According to ωB97M-V//ωB97X-D3(BJ), the gas-phase dissociation Te(NH2)(OtBu) → Te(OtBu) + NH2 (remark: not checked against measurements) has a bond dissociation energy (BDE) at 0 K of 2.39 eV.
At the r2SCAN level, a Ga atom (bonded to 5 O; 3.71 Å from the defect) at an O vacancy (charge 0; the missing O was bonded to 1 In and 2 Ga; nearest metals In at 1.7 Å, Ga at 1.8 Å, Ga at 2.8 Å, Ga at 3.1 Å and In at 3.3 Å) in amorphous ternary oxide containing indium and gallium in a mole ratio of 1 to 2 (remark: not checked against measurements; a learned potential made the glass; includes a lasting rearrangement of the glass; with the core hole its sign may differ) shows a Ga 1s BE shift (initial state only) vs. mean Ga BE of the defect-free film of 0.49 eV and an initial-state ΔBE(Ga 1s) vs. the same atom without the defect of 0.11 eV.
According to r2SCAN + T-matrix and Boltzmann transport, a cadmium-for-indium substitution in zincblende InAs (F-43m, no. 216) (charge -1, no free-carrier scattering, 1e20 defects/cm³) (remark: this method missed its lab check on dopants that give free carriers; the host's gap nearly or wholly closes in this functional) has an average phonon-defect relaxation rate 1/τ at 0.5 THz, mass mismatch only of 2.9e-05 ns⁻¹, an average phonon-defect relaxation rate 1/τ at 1 THz, mass mismatch only of 0.00087 ns⁻¹, an average phonon-defect relaxation rate 1/τ at 1.5 THz, mass mismatch only of 0.020 ns⁻¹ and an average phonon-defect relaxation rate 1/τ at 2 THz, mass mismatch only of 0.022 ns⁻¹.
According to ωB97M-V/SMD//B3LYP-D4, the second transition state of Ge-Ge bond rupture in Ge(GeH3)(OH)2-GeH3, modelling germanium, by HF2⁻(aq) (no further explicit waters, etchant at 1 mol/L, associative path; at this point: Ge-Ge breaks) (remark: the vibrations don't confirm a saddle) has a Ge–Ge(leaving group) Wiberg bond index of 0.05, a central Ge atomic charge (IAO) of 1.39 e and an IAO charge on the leaving Ge of -0.40 e.
According to HSE06, Au on Cd's site in wurtzite CdSe (P63mc) has a zero-phonon energy for electron capture at a centre of charge 0 of 0.89 eV, a dFC (electron capture, initial charge state 0) of 0.20 eV, an avg. phonon energy (e⁻ capture at q = 0) of 19 meV, a HR factor S, lower limit (e⁻ capture, charge state 0) of 10.3, a classical electron capture barrier for charge state 0 of 0.60 eV and an emission peak energy for radiative electron capture in charge state 0 of 0.69 eV.
At the RPBE//rev-vdW-DF2 level, the reaction SiH2CH3* → SiHCH3* + H* on Si-terminated ZrSi2(021) (axes c < a < b) shows a transition-state energy relative to the adsorbed reactant of 0.52 eV.
According to r2SCAN, an O atom (bonded to 3 In and 1 Zn; 3.00 Å from the defect) at an O vacancy (charge +2; the missing O was bonded to 1 In, 1 Ga and 2 Zn; nearest metals Ga at 2.1 Å, Zn at 2.4 Å, In at 2.6 Å, Zn at 2.8 Å and In at 3.1 Å) in non-crystalline In–Ga–Zn oxide with [In]:[Ga]:[Zn] = 2:1:2 (remark: such values missed their lab check; a learned potential made the glass; includes a lasting rearrangement of the glass) has a ¹⁷O QCC (C_Q) of 3.79 MHz and a quadrupole asymmetry parameter η of 0.47.
According to PBEsol on r2SCAN geometries, dissolved V in MoSi2 (I4/mmm) (rich limits set by the pure elements or spontaneous vacancies, ignoring other compounds) (remark: not checked against measurements; may not be converged with the cell's size; this route is in doubt) has a Mo-rich equilibrium activation enthalpy of interstitial diffusion, with its most stable site as the zero of energy of 6.52 eV and a Si-rich equilibrium activation enthalpy of interstitial diffusion, with its most stable site as the zero of energy of 8.33 eV.
At the r2SCAN+rVV10 level, the band of the rock of CH3 bonded to Si (mixed with the antisymmetric Si-C stretch of CH3 bonded to Si; the 3rd highest in wavenumber of 3 such; one mode per cell) at the reacting site before the step O-SiMe3* + ZnEt2 → O-ZnEt* + SiMe3Et (earlier: SiMe3(NMe2) binds at O-H and loses NMe2 as HNMe2) on (0001)-oriented α-Al2O3 with a hydroxylated surface (15.3 bridging OH sites/nm²) (1.4 nm² cell) (remark: such values missed their lab check in r2SCAN+rVV10) shows a vibrational frequency in the harmonic approximation of 661 1/cm.
According to r2SCAN on HSE06 geometries, the bismuth–vacancy pair (E center) in Ge-I (at the measured lattice, charge 0, spin 1/2, about Cs symmetry, nucleus: Ge with 4 Ge at 2.45 to 2.48 Å, 4.2 Å from the atom with the most spin, mean of 2 alike) (remark: probably depends on the cell's size; sensitive to the k-mesh; rough, as it's sensitive to the k-mesh; the isotropic part lacks core polarization) has a ⁷³Ge isotropic HF parameter a of -3.65 MHz and a ⁷³Ge axial hyperfine parameter b (defined by A∥ = a + 2b) of -1.38 MHz.
At the HISS level, interstitial H near the interface of Al2O3 on cation-terminated In0.5Ga0.5As(001) (4.4 Å into the amorphous Al2O3 from interface 1, the upper cation-terminated (001) face of In0.5Ga0.5As against Al2O3, bonded to 1 O at charge +1, bonded to 1 Al at charge -1) (remark: one site in one model; shallow levels aren't counted; its depth differs with its charge) shows a stable charge state across the In0.5Ga0.5As band gap of 1 e.
According to HSE06 ΔSCF on r2SCAN+rVV10 geometries, a surface Hf atom (bonded to 5 F and O, and to Cl of the adsorbate; 1.8 Å below the adsorbate-free surface's top heavy atom) beside intact adsorbed ZrCl4 on a-HfO2 (6.7 F/nm²) (coverage 0.84 per nm²) (remark: its lab check passed, but had no case like this; one small patch, and a learned potential made the glass; the surface is metastable, as it has a lower form; its calibration, in a metal, may not carry over; a bond of the surface opens; less sure for a transition metal in a compound) has a Hf 4f7/2 binding energy (referenced to the vacuum level of the adsorbate-free surface, calibrated to one measured line) of 23.17 eV.
At the r2SCAN level, Zr-doped cubic SrTiO3 (Pm-3m) with 3.7% of the Ti sites substituted (6.2×10²⁰ cm⁻³) (periodic array of neutral dopants, at the undoped r2SCAN lattice) (remark: not checked against measurements; forms that distort the whole host were lower) shows a direction-averaged linear strain of the lattice at zero stress of 0.235 %, a Δa/a per unit doping concentration of 3.79 Å^3 and a calculated strain-only band gap change ΔEg on doping of -0.016 eV.
According to LAK on r2SCAN geometries, a Zn atom (bonded to 4 O at 1.95 to 2.12 Å) in non-crystalline In–Ga–Zn oxide with [In]:[Ga]:[Zn] = 10:1:1 (defect-free, quenched sample 5) (remark: such values missed their lab check; a learned potential made the glass) has a nuclear quadrupole coupling constant C_Q of ⁶⁷Zn of -24.3 MHz.
At the ωB97M-V/C-PCM//B3LYP-D4 level, the aqueous cleavage of the Si-Si bond of Si(SiH3)(OH)2-SiH3 (a cluster model of silicon) by F⁻ (6 further explicit waters, etchant at 1 mol/L, associative path) (remark: this method missed its lab check) shows a G_rel of the product complex (25 °C, reference: infinitely separated reactants) of -100.7 kJ/mol.
According to HSE06, a complex of a magnesium-for-gallium substitution and a boron-for-gallium substitution in alpha-GaN (charge 0, spin 1/2, about C1 symmetry) has a total spin population on the B atoms of 0.00 electrons, a total spin population on the Ga atoms of -0.01 electrons, a total spin population on the Mg atoms of 0.00 electrons and a total spin population on the N atoms of 1.01 electrons.
At the HSE06-D3//r2SCAN+rVV10 level, ethanethiol (EtSH) on the bare (100) facet of NiO (coverage 0.73 per nm², intact) (remark: not checked against measurements; no Hubbard U) shows an adsorption energy (negative if bound) of -0.91 eV.
At the r2SCAN+rVV10 level, a substrate-free TiO2 film (tetragonal rutile, P42/mnm) with (110) orientation and 6 layers of cations (2×1 cell, bare, doped with 2 Sc for Ti and 1 O vacancy per 38 Å² cell, dopants in the outermost cation layer) (remark: this method missed its lab check) shows a dopant segregation energy referenced to the mid-film site, negative when segregation is favored of -0.431 eV per Sc.
At the HSE06 on r2SCAN geometries level, Ir on Si's site at the 90° Shockley partial in Si (Fd-3m, no. 227) (Burgers vector 1/6⟨112⟩, line along ⟨110⟩, glide plane (111), core structure: glide set, with the single-period reconstruction, one defect per 15.4 Å of line) (remark: the same calculation in r2SCAN missed its lab check) shows a dislocation binding energy for a Fermi level 0.1 eV above the valence band maximum, positive if attractive of 0.54 eV and a dislocation binding energy for a Fermi level 0.98 eV above the valence band maximum, positive if attractive of 1.60 eV.
At the r2SCAN+rVV10 level, a single Pt atom adsorbed at an A-type, square-microfaceted step of Cu(111) (remark: the adatom is metastable, as it's lower once it enters or rearranges the surface) shows a distance to the closest Cu atom at the foot of the step of 2.47 Å, a Bader partial charge at the base of the step of -0.56 e and a size of the Hirshfeld local spin moment at the step foot of 0.00 μB.
According to optB88-vdW//rev-vdW-DF2, NH3* + Cl* → NH2* + HCl* on Rh(211) (5.6 Cl/nm² precoverage) (1.07 nm² cell) (remark: the same calculation in rev-vdW-DF2 missed its lab check on clean surfaces' barriers; the layer rearranges into a higher form than its reference, and a lower one may exist) has an E_act vs. separately adsorbed reactants of 1.59 eV and a reverse reaction barrier with respect to separately adsorbed products of 0.45 eV.
At the PW6B95-D3(BJ)//ωB97X-D3(BJ) level, an intermediate in the gas-phase formation of RuH2(CO)3 and AlH2Cl from RuHCl(CO)3 and AlH3 via ligand exchange (singlet, with both the old and the new bonds) (remark: not checked against measurements) shows a H_rel (298 K, separated reactants as zero) of -222.4 kJ/mol.
According to RPBE//rev-vdW-DF2, the reaction Al(iPr-amd)I* → Al(iPr-amd)* + I* on Al-terminated NiAl(100) (iPr-amd: N,N'-diisopropylacetamidinate) (remark: this method puts whole depositions too far uphill) has a ΔE of reaction with adsorbates at infinite separation of -0.12 eV.
At the HSE06 level, Co on La's site in hexagonal La2O3 (P-3m1) (charge +1, spin 5/2, about C3v symmetry, nucleus: O with 1 Co at 1.84 Å and 3 La at 2.40 Å, 1.84 Å from the atom with the most spin) shows a ¹⁷O A-tensor eigenvalue of smallest magnitude of -8.32 MHz, an intermediate-magnitude principal value of the ¹⁷O hyperfine tensor of -8.32 MHz, a ¹⁷O HFC principal value Aii (greatest in magnitude) of -24.1 MHz and a core contribution to the ¹⁷O Fermi contact term of 9.94 MHz.